{"compound": "AtCl3", "space_group": "Cmc2_1, #36", "method": "r²SCAN+rVV10 shifted to the HSE06 gap", "refractive index at 589 nm for light polarized along a": 1.75, "refractive index along the b axis at 589 nm": 2.61, "refractive index nc at 589 nm": 2.67}
{"compound": "Hg3ZrSe2Br6", "space_group": "P2_1/c, #14", "method": "r²SCAN+rVV10 shifted to the HSE06 gap", "RI at 589 nm (vibration direction 16° from a)": 2.42, "refractive index at 14° from [001] at a wavelength of 589 nm": 2.55, "refractive index along the b axis at 589 nm": 2.56}